RaCr2VO6 [Cmcm] / r2SCAN+U / maximum local magnetic moment 2.40 μ_B / Js 0.00 T / energy advantage of parallel spin alignment over the best alternative arrangement -20.1 meV per magnetic atom